First-principles data

When Li6Si in R-3m is calculated with r²SCAN, the volume is 16.7 Å³/atom.
We ran r²SCAN on the (10-12) surface of Cu2ZrSn in P63/mmc and found that its surface energy is 1.50 J/m2.
When Ca2YNbO6 in P21/c is calculated with r²SCAN, the calculated band gap is 3.97 eV.
We ran HSE06+D3 on Ga3(NO2)4(NO3)16As in I-4 and found that its volume is 13.3 Å³/atom.